Formula & System & Method & Remark & Result \\
\hline
periodic anatase TiO$_{2}$/GeO$_{2}$ (100) heterostructure & 2 and 1 cation planes in turn, stress-free, space group Imma, the ideal anatase cell's axes & DFT (LDA) & not checked against measurements & cell length a 3.698 Å; b-axis length 3.742 Å; cell parameter along the c axis 9.390 Å; V/Z 32.48 Å3 \\
CaO:Sr (rock salt, 2 Sr_Ca in 16 f.u.) & one quasi-random cell, stress-free, space group Fmmm, pseudocubic axes a ≤ b ≤ c & DFT (LDA) & not checked against measurements & cell length a 4.756 Å; b-axis length 4.756 Å; cell parameter along the c axis 4.756 Å; V/Z 26.89 Å3; greatest deviation of any interaxial angle from 90° 0.1 ° \\